## ferroelectric NbLiO3
HSE06@PBE results
calculated band gap: 5.45 eV
experiment: band gap 4.2 eV (trigonal, single crystal)

## W2V (#69), (001) in-plane biaxial strain of -1.6%
LDA+SOC results
calculated band gap: 0.00 eV